DFT results

NiAs-type chromium monotelluride was studied in LDA, where its D(E) averaged from about 0.2 eV below to about 0.2 eV above EF equals 0.730 states/eV per atom, its spin polarization P close to the Fermi level equals 36.68 % and its maximum local spin moment equals 3.482 μ_B. As measured, CrTe (P63/mmc) has an ordered moment of 2.45 μB (NiAs type, for Cr). PtSn4-type IrSn₄ was studied in PBE, where its D(E) averaged from about 0.2 eV below to about 0.2 eV above EF equals 0.406 states/eV per atom. Within PBE, the L12 Fe₃Ge (111) surface (t_film = 6.2 Å) (remark: doubtful) is found to have a D(E) averaged from about 0.2 eV below to about 0.2 eV above EF of 0.614 states/eV per atom and a spin polarization P close to the Fermi level of -31.63 %. Within WC, the Ni₂InSn (110) surface (space group Fm3̄m, No. 225) (t_film = 9.0 Å) is found to have a D(E) averaged from about 0.2 eV below to about 0.2 eV above EF of 0.595 states/eV per atom. the B2 ruthenium monosilicide (110) surface (t_film = 10.4 Å) was studied in PW91, where its D(E) averaged from about 0.2 eV below to about 0.2 eV above EF equals 0.351 states/eV per atom. Within PBE, Nb3B2 (space group P4/mbm) is found to have a D(E) averaged from about 0.2 eV below to about 0.2 eV above EF of 0.269 states/eV per atom. the NiAl₂ (001) surface (space group Immm, No. 71) (t_film = 12.0 Å) was studied in LDA, where its D(E) averaged from about 0.2 eV below to about 0.2 eV above EF equals 0.463 states/eV per atom. Within RPBE, the TiGeSi (010) surface (space group Fdd2, No. 43) (t_film = 8.6 Å) is found to have a D(E) averaged from about 0.2 eV below to about 0.2 eV above EF of 0.890 states/eV per atom. Within WC, the (0001) surface of hcp Cu (space group P63/mmc) (22.7 Å film) is found to have a D(E) averaged from about 0.2 eV below to about 0.2 eV above EF of 0.340 states/eV per atom. Within PBEsol, the In₃AsSb₂ (101̄0) surface (space group P3̄m1, No. 164) (t_film = 14.2 Å) (remark: doubtful) is found to have a D(E) averaged from about 0.2 eV below to about 0.2 eV above EF of 0.493 states/eV per atom. the Co₃Pd (100) surface (space group Imm2, No. 44) (t_film = 5.1 Å) was studied in r2SCAN, where its D(E) averaged from about 0.2 eV below to about 0.2 eV above EF equals 0.854 states/eV per atom, its spin polarization P close to the Fermi level equals -70.86 % and its maximum local spin moment equals 2.115 μ_B. Within r2SCAN, the L11 NiCu (101̄0) surface (space group R3̄m, No. 166) (t_film = 5.7 Å) is found to have a D(E) averaged from about 0.2 eV below to about 0.2 eV above EF of 0.816 states/eV per atom, a spin polarization P close to the Fermi level of -62.44 % and a maximum local spin moment of 0.749 μ_B. Within r2SCAN+D3(BJ), a 2D form of alpha-silver difluoride (number of layers: 2) is found to have a D(E) averaged from about 0.2 eV below to about 0.2 eV above EF of 0.516 states/eV per atom. Within vdW-DF, the LuReNiAl (110) surface (space group F4̄3m, No. 216) (t_film = 8.9 Å) is found to have a D(E) averaged from about 0.2 eV below to about 0.2 eV above EF of 1.006 states/eV per atom. the PtNiSi₂ (010) surface (space group Pmc2₁, No. 26) (t_film = 17.6 Å) was studied in r2SCAN, where its D(E) averaged from about 0.2 eV below to about 0.2 eV above EF equals 0.408 states/eV per atom. The (001) surface of ZrSi2 (space group Cmcm) (3.7 Å film) was studied in PBE, where its D(E) averaged from about 0.2 eV below to about 0.2 eV above EF equals 0.560 states/eV per atom.